Si(100)-(2×1):H,NH2 with one of each on every dimer and all NH2 along the same edge of the row, Cl atom (bonded to Si of the surface) of reacted Cl2 (split into Cl (on Si) and Cl (with no bond to the surface)), coverage 0.85 per nm² by r²SCAN+rVV10 (remark: other products may be lower) => r(Cl_ads–Si_surf) 2.12 angstrom, perpendicular height above the outermost heavy atom of the adsorbate-free substrate 0.2 angstrom
α-cristobalite SiO2(101) surface with 4.9 single silanol groups per nm², Cl atom (in C3H7Cl2Si; bonded to Si; accepting an H bond from O; one of 2 alike) of the adsorbed product of the step O-H* + Si(nPr)Cl3 → O-Si(nPr)Cl2* + HCl, coverage 0.61 per nm² by r²SCAN+rVV10 (remark: the product may have lower forms) => internuclear distance of the chlorine-silicon bond 2.05 angstrom, H···A distance as acceptor A in O–H···A 2.46 angstrom, perpendicular height above the outermost heavy atom of the adsorbate-free substrate 1.5 angstrom